First-principles data

Calculations on tetragonal lithium aluminum disulfide (No. 115) with PET-OMAD-S (machine-learned potential) yield a bulk elastic modulus of 50 GPa.
Calculations on Hf3ZrCN3 (I4mm) with PBEsol yield a bulk elastic modulus of 271 GPa.
Calculations on tetragonal Be₂CuGaSe₄ (No. 121) with MACE-MPA-0+D3(BJ) (machine-learned potential) yield a bulk elastic modulus of 78 GPa.
With PET-OMat-S (machine-learned potential), we obtain for tetragonal CaCoGeSi₂ (No. 107) a bulk elastic modulus of 92 GPa.
With PET-OMAD-S (machine-learned potential), we obtain for orthorhombic Ag₂ZnPbS₂Te₂ (No. 42) a bulk elastic modulus of 44 GPa.
With MACE-MPA-0 (machine-learned potential), we obtain for BeHg2MgTe4 (I-4) a bulk elastic modulus of 39 GPa.
With PBEsol, we obtain for WTi5C3N3 (P4mm) a bulk elastic modulus of 304 GPa.
Calculations on cubic BaSrAuBi (No. 216) with PET-OMAD-S (machine-learned potential) yield a bulk elastic modulus of 36 GPa.
Calculations on Cd3MgS3Te (R3m) with PBEsol yield a bulk elastic modulus of 53 GPa.
Calculations on Mo8NbW (P-1) with PET-OMat-S (machine-learned potential) yield a bulk elastic modulus of 245 GPa.
Calculations on tetragonal CuInSiS₄ (No. 82) with optB88-vdW yield a bulk elastic modulus of 44 GPa.
Calculations on ScCu4Ga (Cmmm) with PET-OMAD-S (machine-learned potential) yield a bulk elastic modulus of 120 GPa.
Calculations on NiCu2In (P4/mmm) with PET-OMat-S (machine-learned potential) yield a bulk elastic modulus of 130 GPa.
With PET-MAD-S 1.6 (machine-learned potential), we obtain for monoclinic ordered Ag₂TiSe₀.₅S₀.₅Te₂ (No. 8) a bulk elastic modulus of 46 GPa.
With PBEsol, we obtain for MgZn2Se3 (I-4m2) a bulk elastic modulus of 59 GPa.
Calculations on KBrCl2 (R-3m) with r²SCAN yield a bulk elastic modulus of 15 GPa.